Calculated properties

When monoclinic ordered Mg0.4Cd0.4Hg0.2S0.2Se0.8 in Pm, No. 6 is calculated with HSE06 (remark: doubtful: it includes the strain energy of another functional's geometry), the energy of mixing from Cd4HgSSe4 and Mg4HgSSe4 in the R3m structure is -0.548 meV/atom.